DFT results

- Ge₈Sn₄SeSTe₁₀ (Cm, no. 8): MACE-MPA-0 (machine-learned potential) (remark: doubtful) energy of mixing from Ge4Sn2SeTe5 and Ge4Sn2STe5 in the P3m1 structure -0.662 meV/atom